amorphous InGa₃Zn₂O₈ with an amorphous Al₂O₃ overlayer, Al atom (bonded to 5 O at 1.80 to 1.90 Å; bonded to the added O; 2.7 Å into the amorphous Al2O3 from the interface) at interstitial O (charge -2; 2.8 Å into the amorphous Al2O3 from the interface) in a stack; HSE06 (remark: one small model of the interface; includes a wider rearrangement of the stack); IAO partial charge on Al in the ground state 1.29 e
amorphous Al₂O₃ with an amorphous ZrO₂ overlayer, Al atom (bonded to 4 O at 1.76 to 1.95 Å and 1 Zr at 3.20 Å; 1.8 Å from the defect's centre; 1.0 Å into the amorphous Al2O3 from the interface) at an O vacancy (charge +1; spin moment 1 μB; 0.5 Å into the amorphous Al2O3 from the interface) in a stack; HSE06 (remark: one small model of the interface); IAO partial charge on Al in the ground state 1.03 e
SiO₂/Al₀.₂₅Ga₀.₇₅N structure with polar interfaces, Al atom (bonded to 1 H at 1.73 Å and 4 N at 1.93 to 1.97 Å; bonded to the added H; 4.0 Å into the Al0.25Ga0.75N from the interface at the N face (000-1) of Al0.25Ga0.75N) at interstitial H (charge -1; 4.5 Å into the Al0.25Ga0.75N from the interface at the N face (000-1) of Al0.25Ga0.75N) in a stack; HSE06 (remark: one small model of the interface); IAO partial charge on Al in the ground state 1.03 e